Relaxed structures from a DFT study of these cases:
- tricarbonyl(trimethylenemethane)ruthenium adsorbed on amorphous MoO3 with 4.1 OH per nm² (a model of molybdenum's native oxide)
- the reaction O-H* + Ru(tmm)(CO)3 → O-Ru(CO)3(tmm·H)* (Ru(tmm)(CO)3 = tricarbonyl(trimethylenemethane)ruthenium) on amorphous MoO3 with 4.1 OH per nm² (a model of molybdenum's native oxide)
- the reaction Ru(tmm)(CO)3 → Ru(tmm)(CO)2* + CO (Ru(tmm)(CO)3 = tricarbonyl(trimethylenemethane)ruthenium) on amorphous MoO3 with 4.1 OH per nm² (a model of molybdenum's native oxide)
- the reaction Ru(tmm)(CO)3 → C7H5O3Ru* + H* (by C-H scission; Ru(tmm)(CO)3 = tricarbonyl(trimethylenemethane)ruthenium) on amorphous MoO3 with 4.1 OH per nm² (a model of molybdenum's native oxide)

They can include metastable forms and reference structures, such as a clean host or a free molecule. Learned potentials proposed many of the starting structures, and made any amorphous part.

A slab (C7H12Mo24O78Ru), relaxed in r2SCAN+rVV10 with the first 43 atoms held:
122
Lattice="13 0 0 -6.5 11.2583 0 0 0 32.5" pbc="T T F"
O -2.15 4.494 6
O -0.95 9.185 7.228
O 8.567 1.091 7.396
Mo -2.117 4.834 7.626
O -1.539 6.527 7.747
O 6.435 5.624 7.984
O 9.152 5.327 8.115
O -0.499 4.086 8.322
O 10.257 3.019 8.43
O 5.812 8.746 8.506
O 2.169 2.164 8.592
O 3.189 4.625 8.637
Mo -1.074 8.255 8.609
O 0.763 7.199 8.722
Mo 8.962 1.84 8.828
O 2.924 8.847 8.979
O 7.749 3.328 9.081
Mo 7.602 5.463 9.164
O -2.623 8.65 9.317
O 4.824 2.537 9.488
Mo 2.947 3.269 9.6
O 0.022 9.267 9.84
O 9.829 0.616 9.915
O -0.38 1.605 9.936
O 7.693 7.056 9.885
Mo 1.635 8.255 9.87
Mo -0.29 3.282 9.985
O -5.095 9.765 10.029
O 7.378 1.193 10.089
Mo 6.277 8.704 10.109
O -2.503 11.09 10.23
Mo 6.331 2.698 10.397
O 1.331 3.843 10.587
O 6.424 4.612 10.554
O -1.199 6.78 10.633
O 5.244 7.024 10.683
O 5.21 9.742 10.908
Mo -3.538 9.984 10.949
O 9.081 5.018 10.977
O -1.529 3.874 11.064
O 2.178 7.141 11.236
O 3.85 4.557 11.278
O 2.118 9.838 11.312
O 3.047 2.06 11.459
Mo 9.032 0.248 11.62
O 9.098 2.454 11.693
Mo 4.908 5.761 11.891
O -2.721 8.584 11.97
O 5.966 2.438 12.052
Mo 9.693 4.037 12.264
Mo -1.511 7.238 12.257
O -4.089 10.9 12.346
O 7.058 8.257 12.397
O 10.331 0.2 12.664
O 7.539 0.519 12.814
O 0.157 7.743 12.766
O -2.147 5.756 12.94
O 0.846 2.045 12.988
Mo 2.748 1.693 13.135
O 6.071 5.095 13.13
O 3.913 6.686 13.072
Mo 1.958 7.096 13.21
O 11.109 3.128 13.505
O 4.539 0.726 13.616
O 8.6 4.382 13.598
O 3.303 3.082 13.904
O 1.498 5.622 13.884
Mo 6.284 1.117 13.983
Mo 7.026 8.357 14.135
Mo -0.5 2.295 14.239
O -1.89 8.055 14.429
O 2.208 8.247 14.453
O 6.617 2.772 14.634
O 5.611 9.231 14.727
Mo 6.89 4.673 14.849
O -4.549 9.153 14.759
O 2.098 0.755 14.896
O 11.987 0.77 14.914
O 7.172 6.696 14.865
H -2.288 10.766 14.919
H 2.823 9.605 15.003
O 6.593 0.115 15.291
O 3.287 10.431 15.32
O 0.126 3.272 15.487
O -2.507 10.407 15.805
H -0.726 4.748 15.874
O 5.562 4.857 15.936
H 8.545 6.851 15.947
Mo -2.457 8.401 16.021
O -1.456 5.379 16.072
H 2.641 6.011 16.094
O 8.154 4.603 16.187
Mo 4.824 10.476 16.299
O -3.565 6.838 16.365
Mo -4.438 11.043 16.406
O 10.353 2.971 16.601
O 6.839 10.635 16.644
Mo 9.998 4.64 16.812
H 2.678 3.711 16.929
O -1.156 8.172 17.033
H 10.745 1.528 17.131
C 2.954 6.364 17.069
H 2.95 7.432 17.235
O 4.663 9.166 17.326
O 10.925 0.587 17.429
O -3.853 9.306 17.353
O 2.408 0.892 17.612
Ru 4.858 5.349 17.737
C 5.447 1.142 17.75
H -4.547 8.767 17.761
C 2.982 4.094 17.897
C 6.086 6.773 17.984
C 2.829 5.481 18.178
O 6.885 7.568 18.225
O 5.548 0.315 18.508
O 9.985 4.907 18.468
H 3.008 3.381 18.711
C 5.953 4.202 18.799
C 3.511 5.925 19.365
O 6.561 3.548 19.514
H 3.53 6.986 19.582
H 3.548 5.265 20.223

A slab (C6H12Mo24O77Ru), relaxed in r2SCAN+rVV10 with the first 43 atoms held:
120
Lattice="13 0 0 -6.5 11.2583 0 0 0 32.5" pbc="T T F"
O -2.15 4.494 6
O -0.95 9.185 7.228
O 8.567 1.091 7.396
Mo -2.117 4.834 7.626
O -1.539 6.527 7.747
O 6.435 5.624 7.984
O 9.152 5.327 8.115
O -0.499 4.086 8.322
O 10.257 3.019 8.43
O 5.812 8.746 8.506
O 2.169 2.164 8.592
O 3.189 4.625 8.637
Mo -1.074 8.255 8.609
O 0.763 7.199 8.722
Mo 8.962 1.84 8.828
O 2.924 8.847 8.979
O 7.749 3.328 9.081
Mo 7.602 5.463 9.164
O -2.623 8.65 9.317
O 4.824 2.537 9.488
Mo 2.947 3.269 9.6
O 0.022 9.267 9.84
O 9.829 0.616 9.915
O -0.38 1.605 9.936
O 7.693 7.056 9.885
Mo 1.635 8.255 9.87
Mo -0.29 3.282 9.985
O -5.095 9.765 10.029
O 7.378 1.193 10.089
Mo 6.277 8.704 10.109
O -2.503 11.09 10.23
Mo 6.331 2.698 10.397
O 1.331 3.843 10.587
O 6.424 4.612 10.554
O -1.199 6.78 10.633
O 5.244 7.024 10.683
O 5.21 9.742 10.908
Mo -3.538 9.984 10.949
O 9.081 5.018 10.977
O -1.529 3.874 11.064
O 2.178 7.141 11.236
O 3.85 4.557 11.278
O 2.118 9.838 11.312
O 3.048 2.058 11.457
Mo 9.031 0.248 11.623
O 9.094 2.453 11.694
Mo 4.904 5.764 11.89
O -2.723 8.582 11.971
O 5.969 2.437 12.052
Mo 9.694 4.036 12.263
Mo -1.512 7.236 12.258
O -4.087 10.9 12.346
O 7.068 8.267 12.391
O 10.331 0.198 12.665
O 7.545 0.513 12.832
O 0.157 7.745 12.764
O -2.143 5.752 12.938
O 0.854 2.042 12.996
Mo 2.757 1.693 13.136
O 6.086 5.113 13.115
O 3.911 6.687 13.074
Mo 1.957 7.103 13.211
O 11.11 3.121 13.501
O 4.547 0.724 13.613
O 8.607 4.384 13.601
O 3.315 3.085 13.898
O 1.501 5.633 13.898
Mo 6.286 1.129 13.99
Mo 7.041 8.369 14.129
Mo -0.499 2.293 14.239
O -1.884 8.038 14.43
O 2.213 8.261 14.445
O 6.606 2.794 14.623
O 5.631 9.247 14.725
Mo 6.887 4.691 14.839
O -4.53 9.157 14.752
O 2.128 0.758 14.901
O 11.995 0.768 14.918
O 7.179 6.708 14.861
H -2.267 10.743 14.922
H 2.843 9.596 15.021
O 6.582 0.165 15.328
O 3.305 10.416 15.355
O 0.12 3.273 15.488
O -2.484 10.388 15.809
H -0.74 4.734 15.878
O 5.54 4.869 15.902
H 8.54 6.85 15.95
Mo -2.45 8.383 16.024
O -1.471 5.364 16.072
H 2.635 6.16 16.111
O 8.134 4.606 16.193
Mo 4.854 10.476 16.313
O -3.569 6.829 16.366
Mo -4.404 11.045 16.411
O 10.331 2.958 16.596
O -6.131 10.654 16.648
H 2.562 3.806 16.762
Mo 9.981 4.628 16.812
O -1.151 8.142 17.036
H 10.747 1.52 17.141
C 2.953 6.422 17.113
O 4.733 9.16 17.339
O 10.95 0.585 17.444
H 2.994 7.474 17.361
O -3.845 9.293 17.352
O 2.458 0.887 17.618
Ru 4.806 5.278 17.713
C 2.877 4.096 17.759
H -4.539 8.757 17.763
C 6.077 6.653 18.037
C 2.781 5.462 18.147
O 6.888 7.433 18.284
H 2.865 3.321 18.514
O 9.973 4.891 18.469
C 5.835 3.995 18.687
O 6.4 3.24 19.334
C 3.469 5.782 19.37
H 3.528 6.82 19.671
H 3.469 5.055 20.173
